First-principles data

Task: estimate the r2SCAN result for a Si vacancy near the interface of amorphous SiO₂ on amorphous InGaZnO₄ (in the amorphous SiO₂, 1.8 Å away from interface 1) (remark: one site in one model; a metastable level in HSE06; includes a wider rearrangement of the stack; an unsure charge correction; the same calculation in HSE06 missed its lab check).
Answer: transition level above valence band of amorphous InGaZnO4 (-1/-2) 0.85 eV